We ran DFT-HSE06 on KMnCl3 (P4/mbm) (remark: not the ground state) and found that its magnetic moment is 1.00 μB per atom. When Ni_Se^{0} (next to 4 Co) in Co5NiSe8 (I-4m2) (28-atom simulation cell) is calculated with DFT-r2SCAN (remark: doubtful), the mean outward shift of the defect site's first shell of neighbours is -0.013 Å and the largest shift of a host atom is 0.113 Å. When Zr3Co3Zn2Hg (Amm2) is calculated with DFT (LDA), the calculated band gap is 0.00 eV. We ran PET-MAD-S 1.6+D3(BJ) (machine-learned potential) on CsClF (I4/mmm) and found that its bulk modulus is 22 GPa.